Simulation summary

crystal; symmetry; system; theory; electron effective mass m* [m0]
rhombohedral AsB₆N₅; R32; under an applied pressure of 1.5 GPa; DFT-LDA; 0.68
orthorhombic F₆NaTlZn₂; Pmm2; under an applied pressure of 7.5 GPa; SCAN; 0.58
trigonal Al₃AsP₂; P3m1; -; DFT (PBE); 0.33
Zn4S3Se; P3m1; -; DFT (PBE); 0.17
cubic ordered Ba₀.₅Ca₀.₅Zr₀.₅Ti₀.₅O₃; F4̄3m; -; PBE+U; 0.62
Cs2CdTe2O6; R-3m; -; DFT (PBEsol); 2.12
BaSrZr2O6; Amm2; +0.75% uniaxial strain along [010]; DFT-LDA; 0.50
orthorhombic AlInO₄Zn; Imma; -; DFT (r2SCAN); 0.28
Mg2GeSiO6; Cc; +1.2% uniaxial strain along [010]; DFT (PBE); 0.44
1T-S₂Sn; -; biaxially strained by -0.8% in the (0001) plane; GLLB-SC; 0.42
NiWO4; P2/c; +1.2% uniaxial strain along [100]; DFT (PBE); 0.94
Cd4ZnHgTe6; Pm; +1.5% uniaxial strain along [010]; DFT (PBEsol); 0.04